| Crystal | Symmetry | Case | Functional | Remark | Result |
|---|---|---|---|---|---|
| Cu3PtNi2 | P3m1 | - | DFT (r2SCAN) | - | density of states within about 0.2 eV of the Fermi energy 0.630 states/eV per atom; spin polarization ratio near the Fermi energy -51.17 %; maximum spin magnetic moment on a single atom 0.791 μB |
| Ba₃MgAg₂ | P4/mmm, #123 | - | DFT (r2SCAN) | - | density of states within about 0.2 eV of the Fermi energy 0.972 states/eV per atom; direction-averaged Drude plasma frequency 3.591 eV; unscreened plasma energy in the basal plane 3.556 eV; ωp ∥ c 3.659 eV; product of resistivity and electron mean free path, averaged over directions 19.51 10⁻¹⁶ Ω m²; ρ0λ within the basal plane 19.10 10⁻¹⁶ Ω m² |
| TiW₆Ga | Amm2, #38 | - | optB88-vdW | doubtful: the average over energy may be far from the value at the Fermi level itself, and can even change the other way | density of states within about 0.2 eV of the Fermi energy 0.759 states/eV per atom |
| Y₂ZrN₃ | I4/mmm, #139 | - | DFT (r2SCAN) | - | density of states within about 0.2 eV of the Fermi energy 0.183 states/eV per atom |
| CuAg | P6̄m2, #187 | - | MS2 | - | density of states within about 0.2 eV of the Fermi energy 0.307 states/eV per atom; mean Fermi speed 11.05 10⁵ m/s |
| TiGa | P4/mmm, #123 | on the lattice of TiAl | OFR2 | doubtful | density of states within about 0.2 eV of the Fermi energy 0.793 states/eV per atom |
| VTi2SiC4 | P3m1 | - | vdW-DF-cx | - | density of states within about 0.2 eV of the Fermi energy 0.346 states/eV per atom |
| NiAg₂Cu₃ | P2/m, #10 | - | DFT (r2SCAN) | - | density of states within about 0.2 eV of the Fermi energy 0.407 states/eV per atom |